Simulation summary

We ran LAK on r2SCAN geometries on an H atom (of a hydroxyl; nearest O at 0.990 and 1.57 Å; its O has In at 2.08 Å (which has 5 O), In at 2.20 Å (6 O), In at 2.58 Å (7 O)) at interstitial H (charge -1; as a hydroxyl; nearest metals In at 2.6 Å, In at 2.7 Å, In at 2.7 Å, In at 2.8 Å and In at 2.9 Å) in amorphous In-Ga-Zn-O (In:Ga:Zn = 10:1:1) (remark: such values missed their lab check, which had only other elements; a learned potential made the glass; it may ionize in a larger cell; metals trap two of the electrons, and in HSE06 such forms are almost never as stable as charge +1) and found that its ²H quadrupole coupling C_Q (eQV_zz/h) is 0.204 MHz and its asymmetry parameter η of the electric field gradient tensor is 0.01.